First-principles data

| formula | space group | case | method | work function [eV] |
|---|---|---|---|---|
| MnFe<sub>3</sub>Al<sub>2</sub> | No. 65 | (010)-oriented surface | DFT (r2SCAN) | 4.57 |
| Lu<sub>2</sub>Se | No. 194 | (10-10)-oriented surface | DFT (r2SCAN) | 3.93 |
| SrMg<sub>6</sub>In<sub>2</sub> | No. 123 | (112)-oriented surface | DFT (r2SCAN) | 3.77 |
| perovskite-type YRh3B | Pm-3m | (211) surface | DFT (r2SCAN) | 4.01 |